Formula & Space group & Method & Resistivity at 300 K [μΩ cm] \\
\hline
TiVB4 & P6/mmm, #191 & r²SCAN & 8.0 \\